First-principles data

[r2SCAN] NiAl in Pm-3m, no. 221, substrate-free layer, 3.04 nm thick, parallel to the (110) plane, 15 atomic layers, with 8.6 H atoms/nm² adsorbed in an ordered layer on the top face: perpendicular offset Δz of H above the highest-lying atom of the film = 0.90 Å, shortest H–Ni adsorbate–substrate distance = 1.71 Å, shortest H–Al adsorbate–substrate distance = 2.04 Å
[r2SCAN] MoP in P-6m2, no. 187, substrate-free layer, 1.11 nm thick, parallel to the (0001) plane, 7 atomic layers, both faces Mo-terminated, with 5.5 H atoms/nm² adsorbed in an ordered layer on the top face: perpendicular offset Δz of H above the highest-lying atom of the film = 0.75 Å, shortest H–Mo adsorbate–substrate distance = 2.02 Å
[r2SCAN] NiSi in Pnma, no. 62, substrate-free layer, 0.67 nm thick, parallel to the (010) plane, 4 atomic layers, with 3.5 H atoms/nm² adsorbed in an ordered layer on the top face: perpendicular offset Δz of H above the highest-lying atom of the film = 1.35 Å, shortest H–Si adsorbate–substrate distance = 1.50 Å
[r2SCAN] CoSi in P213, no. 198, substrate-free layer, 0.66 nm thick, parallel to the (100) plane, 12 atomic layers, both faces Co/Si-terminated and cut 0.87 Å above the next Co/Si layer, with 5.2 H atoms/nm² adsorbed in an ordered layer on the top face (remark: magnetic here, unlike the bulk, perhaps spuriously): perpendicular offset Δz of H above the highest-lying atom of the film = 1.10 Å, shortest H–Co adsorbate–substrate distance = 1.66 Å, shortest H–Si adsorbate–substrate distance = 1.67 Å
[r2SCAN] NbAs in I41md, free-standing 0.59 nm thick (001) film, 4 atomic layers, unlike faces with the top one Nb-terminated, with 8.3 H atoms/nm² adsorbed in an ordered layer on the top face (remark: magnetic here, unlike the bulk, perhaps spuriously): perpendicular offset Δz of H above the highest-lying atom of the film = 1.14 Å, shortest H–Nb adsorbate–substrate distance = 2.08 Å
[r2SCAN] Al3Sc in Pm-3m, no. 221, substrate-free layer, 0.72 nm thick, parallel to the (110) plane, 5 atomic layers, both faces Al-terminated, with 4.2 H atoms/nm² adsorbed in an ordered layer on the top face: perpendicular offset Δz of H above the highest-lying atom of the film = 1.16 Å, shortest H–Al adsorbate–substrate distance = 1.80 Å
[r2SCAN] Ir in Fm-3m, free-standing 0.77 nm thick (100) film, 4 atomic layers, with 6.7 H atoms/nm² adsorbed in an ordered layer on the top face: perpendicular offset Δz of H above the highest-lying atom of the film = 1.15 Å, shortest H–Ir adsorbate–substrate distance = 1.79 Å
[r2SCAN] Mo in Im-3m, no. 229, substrate-free layer, 2.9 nm thick, parallel to the (110) plane, 13 atomic layers, with 7.1 H atoms/nm² adsorbed in an ordered layer on the top face: perpendicular offset Δz of H above the highest-lying atom of the film = 1.06 Å, shortest H–Mo adsorbate–substrate distance = 1.95 Å
[r2SCAN] CoSi2 in Fm-3m, free-standing 0.61 nm thick (111) film, 6 atomic layers, both faces Si-terminated and cut 0.77 Å above the next Co layer, with 8.2 H atoms/nm² adsorbed in an ordered layer on the top face: perpendicular offset Δz of H above the highest-lying atom of the film = 0.96 Å, shortest H–Co adsorbate–substrate distance = 1.58 Å, shortest H–Si adsorbate–substrate distance = 1.73 Å